With HSE06 hybrid DFT, we obtain for the (101) surface of Mn2FeAl3 (space group P4/mmm) (5.4 Å film) (remark: doubtful: it includes the strain energy of another functional's geometry) an E$_{surf}$ of 1.0 J/m².

With r2SCAN meta-GGA, we obtain for Nb4Mn4Ru4Al3Ga (space group P-43m) a net magnetic moment μ of 0.2 μ_B/atom.

Calculations on a two-dimensional crystal of Mo$_{2}$SSe$_{2}$Te (space group Cm) (3-layer stack) with r²SCAN+rVV10 (remark: doubtful) yield a VBM depth below vacuum of 4.6 eV.

Calculations on a neutral lanthanum antisite on the magnesium site (La$_{Mg}$) in MgLaPt$_{4}$Al$_{2}$ (space group R$\bar{3}$m) (32-atom supercell, referenced to the pure elements) with HSE06 hybrid DFT (remark: doubtful: it includes the strain energy of another functional's geometry) yield a formation energy of 2.4 eV.

With GGA-PBEsol, we obtain for a (010)-oriented Be$_{2}$CdSe$_{3}$ surface (space group Fdd2) (slab thickness = 5.8 Å) an E$_{surf}$ of 0.5 J/m².

Calculations on a niobium-for-tungsten substitution (Nb$_{W}$) (next to 12 V and 2 W) in V$_{13}$W$_{3}$ (space group Amm2) (1-in-6 replacement) with r2SCAN meta-GGA yield an energy of substitution of 0.4 eV.

Calculations on a (101)-oriented Pd$_{2}$AgCu$_{3}$ surface (space group P4/mmm) (slab thickness = 5.7 Å) with r²SCAN+rVV10+SOC yield a calculated band-gap energy of 0.0 eV.

Calculations on V substituting for Zn in Hg3Zn2Te5 (space group Cm) (1 in 6) with DFT-LDA (remark: doubtful: the moment doesn't fit the electron count, so bands are partly filled on this k-mesh) yield a total spin moment m$_{s}$ of the cell of 2.889 μ_B and a maximum local spin moment of 2.978 μ_B.

Calculations on the neutral magnesium vacancy (V$_{Mg}$) in MgLaSn (space group P6$_{3}$/mmc) (supercell of 36 atoms) with HSE06 hybrid DFT yield a density of states within about 0.4 eV of the Fermi energy of 0.268 states/eV per atom.

Calculations on ZrMn$_{2}$B$_{2}$ (space group I4/mmm) with GGA-PBEsol yield a net magnetic moment μ of 0.4 μ_B/atom.

With TASK, we obtain for a (100)-oriented YAgSe$_{2}$ surface (space group P$\bar{4}$2$_{1}$m) (slab thickness = 9.9 Å) a VBM depth below vacuum of 6.2 eV.

With HSE06 hybrid DFT, we obtain for the (100) surface of LiMgBN2 (space group I-4m2) (15.1 Å film) a mean distance to the closest neighbouring atom of 1.618 angstrom, a film thickness t from the outermost nuclear positions of 13.31 angstrom and a shortest interatomic contact of 1.316 angstrom.